compound  symmetry  theory  remark  net magnetic moment [μB/atom]
Sn2MoNb4Ta  P-4m2  r2SCAN+rVV10  -  0.00
Sn2InRbSe6  Cmcm  r2SCAN+rVV10  -  0.00
MoMnN2  Pca2_1  r2SCAN  -  0.00
InTm2  P6_3/mmc  r2SCAN  4f moments left out; the magnetic order is undecided  0.20